Simulation summary

Formula  Space group  Case  Theory  Average distance from Au to its 12 nearest neighbors [Å]
AgAuCo2Fe4  Pmmm  2/2 SL  DFT (PBE)  2.742